- Ba1 F4 Ge1 [#129]: r2SCAN+rVV10 m$_{n}$* parallel to the (001) plane 0.50 mₑ, m$_{e}$*[001] 12 mₑ
- intermetallic Y$_{3}$TiGa$_{12}$ [#123]: r2SCAN maximum ρλ over the transport axes 17.3 ×10⁻¹⁶ Ω m²